First-principles data

RuNiCu (P3m1) was studied in r²SCAN, where its cell parameter a equals 2.587 Å and its unit cell dimension c equals 6.225 Å.
Within BEEF-vdW, Pt5Cu3 (R-3m) is found to have an elastic stiffness coefficient c33 of 296.4 GPa, an elastic stiffness coefficient c44 of 54.47 GPa and a Poisson's ratio (Hill) of 0.331.